Simulation summary

## Ru$_2$Al$_3$ in No. 139, boron trapped by the aluminum vacancy, most stable Al vacancy site, B with 4 Ru and 1 Al neighbors
r²SCAN results
ħω_min of the three B normal modes (frozen host): 56 meV
energy quantum of the second-highest of the three localised boron vibrations with the host held fixed: 64 meV
highest B vibrational frequency ħω in the rigid-lattice approximation: 64 meV